Calculated properties

Compound	Symmetry	Functional	Result
monoclinic CrMn15O32	C2/m, #12	r2SCAN+U	electron density of states mass 5.7 m_e; effective density of conduction states at 300 K 3.4e+20 per cm³; distance to the next conduction band of its spin 1.11 eV; distance to the conduction bottom of the other spin 1.08 eV; hole mass 20 m_e; hole density of states mass 9.9 m_e
Sr2MgP2	Cmc21	r2SCAN+rVV10	electron density of states mass 0.51 m_e; effective density of conduction states at 300 K 9.1e+18 per cm³; distance to the next conduction band 0.78 eV; hole mass 0.99 m_e; hole density of states mass 1.0 m_e; effective density of valence states at 300 K 2.6e+19 per cm³
trigonal Th2N3H	P3m1, #156	r²SCAN	electron density of states mass 0.70 m_e; effective density of conduction states at 300 K 1.5e+19 per cm³; distance to the next conduction band 1.31 eV; hole mass 1.0 m_e; hole density of states mass 2.1 m_e; effective density of valence states at 300 K 7.8e+19 per cm³
orthorhombic CuCsF5	Immm, #71	r²SCAN	electron density of states mass 3.8 m_e; effective density of conduction states at 300 K 1.8e+20 per cm³; distance to the next conduction band of its spin 0.42 eV; hole mass 0.58 m_e; hole density of states mass 2.8 m_e; effective density of valence states at 300 K 1.2e+20 per cm³
triclinic C28H14Cl2N4	P-1, #2	r2SCAN+rVV10	electron density of states mass 3.0 m_e; effective density of conduction states at 300 K 1.3e+20 per cm³; distance to the next conduction band 1.39 eV; hole mass 0.72 m_e; hole density of states mass 2.0 m_e; effective density of valence states at 300 K 7e+19 per cm³
trigonal HgRbSbCl6	P312, #149	r2SCAN+rVV10	electron density of states mass 1.0 m_e; effective density of conduction states at 300 K 2.7e+19 per cm³; distance to the next conduction band 1.14 eV; hole mass 11 m_e; hole density of states mass 15 m_e; effective density of valence states at 300 K 1.5e+21 per cm³
orthorhombic BiOF (bismuth oxyfluoride)	Pnma, #62	r2SCAN+rVV10	electron density of states mass 2.7 m_e; effective density of conduction states at 300 K 1.1e+20 per cm³; distance to the next conduction band 0.00 eV; hole mass 3.2 m_e; hole density of states mass 5.8 m_e; effective density of valence states at 300 K 3.5e+20 per cm³
perovskite potassium vanadium trifluoride	-	r2SCAN+U	electron density of states mass 0.54 m_e; effective density of conduction states at 300 K 9.9e+18 per cm³; distance to the next conduction band of its spin 0.90 eV; hole mass 19 m_e; hole density of states mass 44 m_e; effective density of valence states at 300 K 7.3e+21 per cm³
monoclinic C9H10O2	P21, #4	r2SCAN+rVV10	electron density of states mass 3.7 m_e; effective density of conduction states at 300 K 1.8e+20 per cm³; distance to the next conduction band 0.01 eV; hole mass 3.4 m_e; hole density of states mass 6.3 m_e; effective density of valence states at 300 K 4e+20 per cm³
orthorhombic MnMoO4 (manganese molybdate)	Cmcm, #63	r2SCAN+U	electron density of states mass 14 m_e; effective density of conduction states at 300 K 1.2e+21 per cm³; distance to the next conduction band of its spin 0.00 eV; hole mass 3.0 m_e; hole density of states mass 4.0 m_e; effective density of valence states at 300 K 2e+20 per cm³
trigonal TlCuS2O8	P-3, #147	r²SCAN	electron density of states mass 13 m_e; effective density of conduction states at 300 K 1.2e+21 per cm³; distance to the next conduction band of its spin 0.00 eV; distance to the conduction bottom of the other spin 4.64 eV; hole mass 2.4 m_e; hole density of states mass 2.7 m_e
MnGa2AlS6	C2/c	r²SCAN	electron density of states mass 1.7 m_e; effective density of conduction states at 300 K 5.5e+19 per cm³; distance to the next conduction band of its spin 0.17 eV; hole mass 2.3 m_e; hole density of states mass 2.4 m_e; effective density of valence states at 300 K 9.4e+19 per cm³
monoclinic BaTeF	C2/m, #12	r2SCAN+rVV10	electron density of states mass 4.1 m_e; effective density of conduction states at 300 K 2.1e+20 per cm³; distance to the next conduction band 2.22 eV; hole mass 1.6 m_e; hole density of states mass 3.5 m_e; effective density of valence states at 300 K 1.6e+20 per cm³
Cs5PuO6	C2/m	r²SCAN	electron density of states mass 17 m_e; effective density of conduction states at 300 K 1.8e+21 per cm³; distance to the next conduction band of its spin 0.00 eV; distance to the conduction bottom of the other spin 0.17 eV; hole mass 2.5 m_e; hole density of states mass 3.4 m_e
tetragonal LuSb2O4I	P4/mmm, #123	r²SCAN	electron density of states mass 0.23 m_e; effective density of conduction states at 300 K 2.7e+18 per cm³; distance to the next conduction band 1.70 eV; hole mass 0.63 m_e; hole density of states mass 2.9 m_e; effective density of valence states at 300 K 1.2e+20 per cm³
rhombohedral YCe3Cs4S8	R-3m, #166	r2SCAN+rVV10	electron density of states mass 0.87 m_e; effective density of conduction states at 300 K 2e+19 per cm³; distance to the next conduction band of its spin 0.00 eV; distance to the conduction bottom of the other spin 0.03 eV; hole density of states mass 17 m_e; effective density of valence states at 300 K 1.7e+21 per cm³
trigonal Hg2KCs3Cl8	P-3m1, #164	r2SCAN+rVV10	electron density of states mass 0.63 m_e; effective density of conduction states at 300 K 1.3e+19 per cm³; distance to the next conduction band 0.49 eV; hole mass 3.8 m_e; hole density of states mass 6.0 m_e; effective density of valence states at 300 K 3.6e+20 per cm³
triclinic C10H7NO2	P-1, #2	r2SCAN+rVV10	electron density of states mass 5.6 m_e; effective density of conduction states at 300 K 3.3e+20 per cm³; distance to the next conduction band 0.08 eV; hole mass 7.3 m_e; hole density of states mass 6.4 m_e; effective density of valence states at 300 K 4e+20 per cm³
hexagonal CaSHBr	P63mc, #186	r2SCAN+rVV10	electron density of states mass 2.1 m_e; effective density of conduction states at 300 K 7.8e+19 per cm³; distance to the next conduction band 0.11 eV; hole mass 2.5 m_e; hole density of states mass 3.9 m_e; effective density of valence states at 300 K 1.9e+20 per cm³
monoclinic C17H17NO2S	P21, #4	r2SCAN+rVV10	electron density of states mass 5.7 m_e; effective density of conduction states at 300 K 3.4e+20 per cm³; distance to the next conduction band 0.00 eV; hole mass 36 m_e; hole density of states mass 15 m_e; effective density of valence states at 300 K 1.4e+21 per cm³
orthorhombic Zr2LaNaO6	Imm2, #44	r²SCAN	electron density of states mass 1.8 m_e; effective density of conduction states at 300 K 6.3e+19 per cm³; distance to the next conduction band 0.03 eV; hole mass 3.0 m_e; hole density of states mass 4.3 m_e; effective density of valence states at 300 K 2.2e+20 per cm³
triclinic C16H12BrClO2S	P-1, #2	r2SCAN+rVV10	electron density of states mass 5.2 m_e; effective density of conduction states at 300 K 3e+20 per cm³; distance to the next conduction band 0.25 eV; hole mass 6.2 m_e; hole density of states mass 4.9 m_e; effective density of valence states at 300 K 2.7e+20 per cm³
tetragonal Zn2SiSe4	I-42m, #121	r²SCAN	electron density of states mass 0.24 m_e; effective density of conduction states at 300 K 2.9e+18 per cm³; distance to the next conduction band 0.68 eV; hole mass 0.91 m_e; hole density of states mass 1.5 m_e; effective density of valence states at 300 K 4.5e+19 per cm³
triclinic C10H20N2O3	P1, #1	r2SCAN+rVV10	electron density of states mass 6.4 m_e; effective density of conduction states at 300 K 4e+20 per cm³; distance to the next conduction band 0.04 eV; hole density of states mass 16 m_e; effective density of valence states at 300 K 1.6e+21 per cm³; distance to the next valence band 0.02 eV